First-principles data

a free-standing (111) film of 5 cation layers cut from monoclinic (P21/c) HfO2, bare by r²SCAN+rVV10 (remark: not checked against measurements) => effective coordination number (ECN) in cation layer 1 from the surface, top and bottom averaged 5.6, effective coordination number (ECN) in cation layer 2 from the surface, top and bottom averaged 6.7, effective coordination number (ECN) in cation layer 3 from the surface, top and bottom averaged 6.7
free-standing Hf0.5Zr0.5O2 slab (parent phase: polar orthorhombic Pca21, orientation: (111), cation layers: 6), Ps along c, interleaved Hf and Zr atomic layers, nothing adsorbed by r²SCAN+rVV10 (remark: not checked against measurements) => effective co-ordination number of cation layer 1, counting inwards from the face with positive bound polarisation charge 5.6, effective co-ordination number of cation layer 2, counting inwards from the face with positive bound polarisation charge 6.6, effective co-ordination number of cation layer 3, counting inwards from the face with positive bound polarisation charge 6.6, effective co-ordination number of cation layer 4, counting inwards from the face with positive bound polarisation charge 6.6, effective co-ordination number of cation layer 5, counting inwards from the face with positive bound polarisation charge 6.6, effective co-ordination number of cation layer 6, counting inwards from the face with positive bound polarisation charge 5.7
unsupported (110) nanosheet comprising 8 cationic layers of m-ZrO2 (P21/c), lateral cell dimensions optimized, as-cut areas used, no adsorbates by r²SCAN+rVV10 (remark: not checked against measurements) => effective coordination number (ECN) in cation layer 1 from the surface, top and bottom averaged 5.3, effective coordination number (ECN) in cation layer 2 from the surface, top and bottom averaged 6.4, effective coordination number (ECN) in cation layer 3 from the surface, top and bottom averaged 6.6, effective coordination number (ECN) in cation layer 4 from the surface, top and bottom averaged 6.6